HSE06 predicts that iron aluminum sulfide (FeAl₂S₄) in Fd-3m has a theoretical minimum direct energy gap of 2.61 eV.
HSE06 gives a randomly mixed alloy of Bi₀.₄₆₇As₁.₅₃₃Te₃ in R-3m a theoretical minimum direct energy gap of 0.86 eV and a theoretical bowing parameter b of the energy gap of -0.35 eV.
GW (G₀W₀@r²SCAN) gives rubidium platinum arsenide (Rb₂PtAs₂) in Cmcm a theoretical minimum direct energy gap of 1.36 eV, a theoretical energy gap including spin-orbit interaction of 1.35 eV and a theoretical Eg^dir (with SOC) of 1.36 eV.
GW (G₀W₀@r²SCAN) predicts that magnesium rhodium fluoride (MgRhF₆) in R-3 has a theoretical minimum direct energy gap of 1.88 eV, a CBM splitting between the two spin channels of 2.40 eV, a Z(VBM) of 0.53 and a quasiparticle weight at the conduction band minimum of 0.51.